Simulation summary

r²SCAN gives Sc6Mg5In [Cmmm] (remark: metallic, and in good metals electrons carry most of the heat) a K/μ of 1.62, a P-wave velocity V$_{P}$ of 5.75 km s⁻¹, a shear wave velocity of 3.34 km s⁻¹, a v$_{m}$ of 3.71 km s⁻¹, a Debye temperature (Θ$_{D}$) of 389 K and a lower limit of lattice thermal conductivity of 0.86 W/(m·K).

r²SCAN predicts that YV$_{2}$Ir$_{2}$ [No. 139] (remark: metallic, and in good metals electrons carry most of the heat) has a K/μ of 2.78, a P-wave velocity V$_{P}$ of 4.91 km s⁻¹, a shear wave velocity of 2.42 km s⁻¹, a v$_{m}$ of 2.72 km s⁻¹, a Debye temperature (Θ$_{D}$) of 309 K and a lower limit of lattice thermal conductivity of 0.79 W/(m·K).

r²SCAN+rVV10 gives Mg2CdBr6·12H2O [R-3] a K/μ of 3.18, a P-wave velocity V$_{P}$ of 2.74 km s⁻¹, a shear wave velocity of 1.29 km s⁻¹, a v$_{m}$ of 1.45 km s⁻¹, a Debye temperature (Θ$_{D}$) of 189 K and a lower limit of lattice thermal conductivity of 0.57 W/(m·K).

r²SCAN predicts that Hf$_{4}$CoAg [No. 123] (remark: metallic, and in good metals electrons carry most of the heat) has a K/μ of 1.97, a P-wave velocity V$_{P}$ of 4.05 km s⁻¹, a shear wave velocity of 2.23 km s⁻¹, a v$_{m}$ of 2.49 km s⁻¹, a Debye temperature (Θ$_{D}$) of 277 K and a lower limit of lattice thermal conductivity of 0.66 W/(m·K).